DFT results

| Compound | Space group | Method | Remark | ΔE_mix vs. P63/mmc Pd3Cd and P63/mmc Pd3Ga [meV atom⁻¹] |
|---|---|---|---|---|
| Pd6CdGa | P-6m2 | r2SCAN | doubtful: the cell and its end members may not have kept one structure | 17.31 |